First-principles data

HfPtVS6 (P312) was studied in vdW-DF-C09, where its average DOS within approximately ±0.2 eV of the Fermi level equals 0.397 states/eV per atom, its degree of spin polarisation around EF equals 99.48 % and its largest on-site spin moment equals 1.121 μB.
Within HSE06+BSE, CSe2 (Pa-3) is found to have a binding energy of the lowest zero-momentum exciton of 1.753 eV.
Mn2CoAl (F-43m) (+1.5% biaxial strain in the (110) plane, other dimensions held) was studied in PBEsol+DMFT, where its long-time d-shell moment in the paramagnet (maximum over sites) equals 3.298 μB and its largest instantaneous d-shell moment m_inst equals 3.520 μB.
Within r2SCAN+rVV10, orthorhombic Al2Cu2PtRu (Fmm2) is found to have a theoretical band gap Eg of 0.0 eV.
Within DFT-HSE06, cubic SnO2 (Fd-3m) (uniaxial [110] strain of -3.6%, laterally clamped) is found to have an average nearest-neighbour interatomic distance of 2.074 Å, a minimum distance from O to its nearest neighbors of 2.065 Å and a longest O bond length in the first coordination shell of 2.085 Å.
Within PBEsol+SOC, cubic ReLi3H6 (Fm-3m) is found to have a theoretical band gap Eg of 0.0 eV.
Within r2SCAN-L, rhombohedral Ga3Ge2 (R-3m) (keeping the Ga3Sn2 lattice) is found to have an average DOS within approximately ±0.2 eV of the Fermi level of 0.508 states/eV per atom.
tetragonal Pt2Ge2SSe3 (I4/mmm) (at 4 gigapascals) was studied in DFT-r2SCAN, where its average DOS within approximately ±0.2 eV of the Fermi level equals 0.362 states/eV per atom.
SrMnSeO6 (P312) was studied in DFT-PBEsol, where its νH equals 0.293, its longitudinal sound speed in the polycrystalline material equals 6.369 km s⁻¹, its isotropic aggregate VS equals 3.445 km s⁻¹ and its θD from the mean sound velocity equals 493.1 K.
monoclinic In2Se5 (Cc) (-3% axial strain in the [100] direction) was studied in DFT (LDA), where its theoretical minimum vertical band gap equals 1.184 eV.
rhombohedral Ga3InBAs5 (R3m) (at 6 gigapascals) was studied in DFT-r2SCAN, where its average DOS within approximately ±0.2 eV of the Fermi level equals 0.025 states/eV per atom.
Within DFT-r2SCAN, monoclinic Al4Ga2P5As (Cm) is found to have a theoretical band gap Eg of 1.8 eV.